formula	symmetry	theory	V_MLIP (MLIP-relaxed geometry, not DFT-relaxed) [Å³ per atom]	MLIP formation energy (MLIP-relaxed structure, no DFT relaxation) [eV/atom]	machine-learned force field energy above the hull of competing phases (MLFF-optimised geometry, not optimised by DFT) [meV atom⁻¹]
Mn3Fe3BP2	P-62m, No. 189	a learned potential, on a structure that the potential relaxed and DFT didn't	10.79	-0.453	14
Na3Ge4SbO12	C2/m, No. 12	a learned potential, on a structure that the potential relaxed and DFT didn't	10.11	-1.898	112
Cs2NiHPO5	Cc, No. 9	a learned potential, on a structure that the potential relaxed and DFT didn't	17.07	-2.024	47
Zr6Si2B	P-62m	a learned potential, on a structure that the potential relaxed and DFT didn't	18.44	-0.650	68
CsPt2In	I-42d	a learned potential, on a structure that the potential relaxed and DFT didn't	26.45	0.395	748
In3S5	C2, No. 5	a learned potential, on a structure that the potential relaxed and DFT didn't	24.08	-0.638	66
TlPdSb2O8	P-421m, No. 113	a learned potential, on a structure that the potential relaxed and DFT didn't	12.06	-1.137	67
Li2Ca5B2N6	P2/m, No. 10	a learned potential, on a structure that the potential relaxed and DFT didn't	13.54	-1.022	61
Cs2BeCrCl6	P21/m, No. 11	a learned potential, on a structure that the potential relaxed and DFT didn't	28.96	-1.916	11
LiC2N3	P63cm	a learned potential, on a structure that the potential relaxed and DFT didn't	10.44	-0.153	159
LiOsGa2	Fm-3m, No. 225	a learned potential, on a structure that the potential relaxed and DFT didn't	13.75	-0.187	91
SrMgVN3	C2/m, No. 12	a learned potential, on a structure that the potential relaxed and DFT didn't	15.52	-0.861	214
NiFeAsO5	P-4m2, No. 115	a learned potential, on a structure that the potential relaxed and DFT didn't	11.73	-1.484	72
Li4GeO5	Pm, No. 6	a learned potential, on a structure that the potential relaxed and DFT didn't	8.26	-1.953	108
Na7Mn2Cl9F2	C2/m	a learned potential, on a structure that the potential relaxed and DFT didn't	21.32	-2.160	38
YSc2CNCl2	P2/m, No. 10	a learned potential, on a structure that the potential relaxed and DFT didn't	16.99	-1.818	100